First-principles data

[r2SCAN-L] cubic V3Te (#223): volume per atom = 14.7 Å3/atom